Computed values

According to PET-OMAD-S (machine-learned potential), In4N2PAs in Pm (shear strain of +6.75% between the [010] and [001] directions) (remark: without LO-TO splitting) has a highest optical phonon frequency at Γ of 486 cm-1. At the DFT-HSE06 level, MgZr3Zn2NiAl2 in Amm2 shows a mean atomic volume of 17 Å³ per atom.